formula & space group & system & theory & remark & result \\
\hline
α-cristobalite SiO$_2$(101) surface with 4.9 single silanol groups/nm² & - & reaction O-Zr(NEtMe)3* + N2H4 → O-Zr(NEtMe)2(NHNH2)* + HNEtMe (co-reactant's ligand exchange; following O-H* + Zr(NEtMe)4 → O-Zr(NEtMe)3* + HNEtMe; the grafted Zr is bonded to one O and one OH of the surface), lateral cell size 1.63 nm² & r2SCAN+rVV10 & not checked against measurements; includes a rearrangement after desorption; other bonds change too & desorption energy E$_{des}$ of the gaseous product -0.06 eV \\
amorphous In-Ga-Zn-O (In:Ga:Zn = 2:3:1) & - & O atom (bonded to 1 In and 2 Ga; 2.97 Å from the defect) at an O vacancy with one H 2.5 Å away (charge -1; as H on metal; the missing O was bonded to 2 Ga and 1 Zn; the metals nearest to the vacant site are Ga at 1.4 Å, Zn at 1.6 Å, Ga at 2.9 Å, Ga at 3.4 Å and Zn at 3.4 Å) & LAK on r2SCAN geometries & such values missed their lab check; a learned potential made the glass; metals trap two of the electrons, and in HSE06 such forms are almost never as stable as charge +1 & ¹⁷O C_Q 4.99 MHz \\
BeO, layered hexagonal, buckling suppressed by constraint, Zn dopant on 16.7% of cation sites & - & fully relaxed, single Be$_{40}$Zn$_8$O$_{48}$ SQS & HSE06 on r2SCAN+rVV10 geometries & this method missed its lab check & calculated band-gap energy (counting any defect levels) 5.97 eV \\
clean (101)-oriented anatase-type TiO$_2$ surface & - & C atom (bonded to 2 F and C; one of 2 alike) of intact adsorbed hexafluorobutadiene, adsorbed at a surface density of 0.86 × 10¹⁴ per cm² & r2SCAN on r2SCAN+rVV10 geometries & at best metastable, as a reacted form is lower & Bader charge on C in the ground state 1.14 e; highest minus lowest initial-state C 1s core-level shift (CLS) among like atoms 0.05 eV \\
a shorted capacitor of polar (Pca21) Hf0.5Zr0.5O2 (111) between Rh(111) electrodes & - & 6 cation planes thick, ordered alloy, fcc Rh strained to fit the film, abrupt single-domain model, polarization counted from cubic fluorite, with 1/2 O removed and 1/2 N added for each outermost cation at its top interface, polarized away from the top interface & TASK on r2SCAN+rVV10 geometries & the same calculation in HSE06 missed its lab check & conduction-band offset from the electrode Fermi level (P away from the interface) 2.22 eV; electron Schottky barrier height with polarization pointing toward the interface 2.58 eV; hole SBH at the interface on the tail side of the polarization vector 3.10 eV; hole Schottky barrier height with polarization pointing toward the interface 2.74 eV \\
MgO & No. 225 & B$_\text{Mg}$, total spin moment of 0 μB in the +1 charge state and 1 μB in the 0 charge state & HSE06 & such values missed their lab check & lattice relaxation energy in charge state +1, starting from the relaxed structure of charge state 0 1.99 eV; Huang–Rhys factor S for relaxation in charge state +1 from the geometry of charge state 0 25; effective mode energy in charge state +1, one-dimensional +1/0 configuration coordinate 79 meV; effective mode energy in charge state 0, one-dimensional +1/0 configuration coordinate 77 meV; PL band width W(0 K) for hole capture by the 0 state 0.90 eV \\
zinc blende GaAs & No. 216 & H$_\text{i}$-As$_\text{Ga}$ complex, charge -1, C3v symmetry, atom: the defect's H, with 1 As as neighbours & r2SCAN & - & ω$_E$ (stiffest axis, all other atoms clamped) 1860 1/cm; ν̃_E (intermediate-stiffness axis, all other atoms fixed) 784 1/cm; Einstein-oscillator wavenumber ν̃_E for one atom vibrating along its axis of smallest force constant in an otherwise rigid lattice 783 1/cm \\
shorted capacitor of wurtzite Al0.67Sc0.33N (0001) on Pt(111) and under W-ended WN(0001) & - & 8 cation planes thick, ordered alloy with zigzag chains of the rarer cation, fcc Pt and NiAs-type WN strained to fit the film, abrupt single-domain model, polarized toward the top interface & RPBE on r2SCAN+rVV10 geometries & the same calculation in HSE06 missed its lab check & conduction-band offset from the electrode Fermi level (P away from the interface) 1.60 eV; electron Schottky barrier height with polarization pointing toward the interface 1.32 eV; hole SBH at the interface on the tail side of the polarization vector 1.29 eV; hole Schottky barrier height with polarization pointing toward the interface 1.57 eV \\
HfB$_2$ & No. 191 & AlB$_2$-type, uniaxial tension along [2$\bar{1}$$\bar{1}$0], other stress components relaxed & r2SCAN & past the first instability in r2SCAN & lowest normal-mode frequency of a small supercell at tensile strain ε = 12.5% (centre-of-mass translations omitted, negative for an unstable mode) 3.01 THz; lowest normal-mode frequency of a small supercell at tensile strain ε = 20% (centre-of-mass translations omitted, negative for an unstable mode) -10.12 THz \\
sinoite (Si$_2$N$_2$O) & - & Cr$_\text{Si}$, charge 0, spin 1, about C1 symmetry, nucleus: Si with 1 O at 1.62 Å and 3 N at 1.71 to 1.73 Å, 3.0 Å from the atom with the most spin & HSE06 & - & Voronoi spin population of the atom 0.006 electrons; integrated s spin density inside the atomic PAW sphere 0.002 electrons; spin-up minus spin-down p occupation in the atom's PAW sphere 0.004 electrons; N$_d$↑ − N$_d$↓ in the atom's PAW sphere 0.001 electrons \\
inward fluorine diffusion at MoSi$_2$(112) (tetragonal phase, Si-terminated) & - & θ_F = 9.7 nm⁻² (8 atoms/cell), least-bound atom, IS: lowest subsurface minimum at depth ≤ 2.15 Å, FS: lowest minimum at depth 2.15–4.3 Å, rest of the adlayer still adsorbed & r2SCAN+rVV10 + harmonic transition-state theory on rescaled rev-vdW-DF2 geometries and vibrations & not checked against measurements; a whole plane shifted sideways, so it may depend on the slab's size; a lower route may have been missed & lg(k/s⁻¹) at 200 °C -1.5; lg(k/s⁻¹) at 300 °C 1.0; lg(k/s⁻¹) at 400 °C 2.8 \\
amorphous Ga-Zn mixed oxide with a molar Ga-to-Zn ratio of 1:2 & - & O atom (neighbours Zn at 1.87 Å (which has 4 O), Zn at 1.88 Å (4 O), Zn at 1.93 Å (4 O); 2.84 Å from the defect) at an O vacancy with one H 3.9 Å away (charge -1; as H on metal; the missing O was bonded to 4 Zn; the metals nearest to the vacant site are Zn at 1.6 Å, Zn at 1.8 Å, Zn at 1.9 Å, Zn at 2.1 Å and Zn at 2.9 Å) & HSE06 ΔSCF on r2SCAN geometries & not checked against measurements; a learned potential made the glass; it may ionize in a larger cell; metals trap two of the electrons, and in HSE06 such forms are almost never as stable as charge +1; without the cell's charged background, about 0.2 eV higher per unit of positive charge & O 1s core-level binding energy shift relative to the O average in the defect-free film -0.85 eV \\
Mo_Si substitutional defect at the Σ5 (310)[001] symmetric tilt GB in NiSi$_2$ (fluorite) & - & energetically preferred site, 0.92 nm² of boundary area per solute atom & r2SCAN & - & solute-to-nearest-Si distance for the Mo solute 2.43 angstrom; solute-to-nearest-Ni distance for the Mo solute 2.70 angstrom; Bader charge of the molybdenum solute 0.39 e; V$_{Vor}$(Mo solute) 13.0 Å3 \\
gaseous W(PF3)3 & - & name: tris(trifluorophosphine)tungsten & binary-encounter-Bethe (BEB) theory on G0W0 levels//ωB97X-D3(BJ) & not checked against measurements & total electron impact ionisation cross-section at 70 eV 23.7 Å²; total electron impact ionisation cross-section at 100 eV 24.5 Å²; total electron impact ionisation cross-section at 200 eV 21.4 Å²; total electron impact ionisation cross-section at 500 eV 13.7 Å²; total electron impact ionisation cross-section at 1000 eV 8.59 Å² \\
amorphous Ga-Zn oxide (Ga:Zn = 1:5) & - & O atom (bonded to 4 Zn at 1.92 to 2.03 Å), defect-free, quenched sample 6 & r2SCAN with semicore states & such values missed their lab check; a learned potential made the glass & ¹⁷O C_Q -0.96 MHz \\
Si-I & - & Au$_\text{Si}$-Al$_\text{Si}$ complex, ground-state structure at each charge state q & HSE06 & the spin is unsure & (0/1−) level relative to the valence band maximum 0.59 eV; pressure coefficient of ε(0/-1) − E$_V$ -5 meV/GPa; pressure coefficient of the energy separation from the (0/-1) level up to the CBM -12 meV/GPa \\
Ga$_7$AlAs$_8$ & No. 216 & Ag$_\text{Ga}$, ordered alloy, 24g Wyckoff site, 4-fold As coordination, average bond length 2.46 Å & DD-RSH-CAM & a further charge may be stable & most positive stable charge state 0.00 e; minimum stable charge state -2 e \\
N substituting for O together with added H near the amorphous SiO$_2$/amorphous InGaZnO$_4$ interface (structural model 2) & - & 1.5 Å from interface 1 on the amorphous InGaZnO$_4$ side & r2SCAN & one site in one model; the defect moves or rebonds away from this site; an unsure charge correction; not checked against measurements & passivation reaction energy at the midgap Fermi level of amorphous InGaZnO$_4$, chemical potential set by H$_2$ molecules (negative if exothermic) -1.45 eV \\
the gas-phase ligand exchange ZrHF3 + BH3 → ZrH2F2 + BH2F & - & - & collision-limit rate theory on CCSD(T)//ωB97X-D3(BJ) & not checked against measurements; no saddle was found, and the real rate may be far lower; the pair may be trapped as a complex & upper-bound log₁₀[k$_∞$(100 °C)/(cm³ molec⁻¹ s⁻¹)] -20.7; upper-bound log₁₀[k$_∞$(200 °C)/(cm³ molec⁻¹ s⁻¹)] -18.1; upper-bound log₁₀[k$_∞$(300 °C)/(cm³ molec⁻¹ s⁻¹)] -16.4; upper-bound log₁₀[k$_∞$(400 °C)/(cm³ molec⁻¹ s⁻¹)] -15.2 \\
4H-SiC & P63mc & Cd on Si's site, 4H polytype, charge -2, on the Si site with 4 C at 1.88 to 1.89 Å, atom: C with 3 Si at 1.81 Å and 1 Cd at 2.15 Å, 2.2 Å from the defect & PBEsol ΔSCF on r2SCAN geometries & such values missed their lab check & C 1s core-level shift relative to the same site in the perfect crystal -1.64 eV; C 1s XPS chemical shift vs. the mean of all carbon sites in the defect-free crystal -1.62 eV \\
amorphous In-Ga oxide (In:Ga = 1:1) & - & In atom (bonded to 6 O; to 5 O without the defect; 3.83 Å from the defect) at an O vacancy (charge +2; the missing O was bonded to 3 In; nearest metals In at 2.7 Å, In at 2.7 Å, Ga at 2.8 Å, In at 2.9 Å and In at 3.2 Å) & LAK on r2SCAN geometries & such values missed their lab check, which had only other elements; a learned potential made the glass & indium-115 quadrupolar coupling C_Q 199 MHz \\
Pca2_1 Hf$_{0.5}$Zr$_{0.5}$O$_2$(001) ferroelectric capacitor with CoAl(110) top and bottom electrodes in short circuit & - & film thickness 8 cation planes, chemically ordered alloy, CsCl-structured CoAl strained in-plane to match the film, atomically sharp interfaces, single-domain state, P measured from cubic fluorite & PBEsol on r2SCAN+rVV10 geometries & the same calculation in HSE06 missed its lab check; the electrode is strained by up to 6.9%; sensitive to spin & conduction-band offset from the electrode Fermi level (P away from the interface) 1.08 eV; electron Schottky barrier height with polarization pointing toward the interface 2.15 eV; hole Schottky barrier height with polarization pointing toward the interface 1.91 eV \\
SiO$_2$/Si$_{0.75}$Ge$_{0.25}$(001) strained to Si & - & O atom (bonded to 2 Si at 1.60 Å with an angle of 164°; 5.5 Å from the defect's centre; 3.6 Å into the amorphous SiO2 from the interface) at interstitial H (charge +1; 4.8 Å into the amorphous SiO2 from the interface) in a stack & HSE06 & one small model of the interface; the alloy is an ordered stand-in & ground-state O partial charge from intrinsic atomic orbitals -0.92 e \\
6-layer MoS$_2$ multilayer stacked AbA BcB CaC AbA CaC BcB from the bottom up & - & stacking order: bottom → top, anions: uppercase & HSE06 on r2SCAN+rVV10 geometries & not checked against measurements & projected weight of the highest-energy valence band state on layer 6 from the bottom 3 %; energy of the conduction band bottom at K with the top-side vacuum level set to zero -4.266 eV; share of the CBM partial charge density in layer 1 from the bottom 100 %; share of the CBM partial charge density in layer 2 from the bottom 0.00 %; share of the CBM partial charge density in layer 3 from the bottom 0.00 %; share of the CBM partial charge density in layer 4 from the bottom 0.00 % \\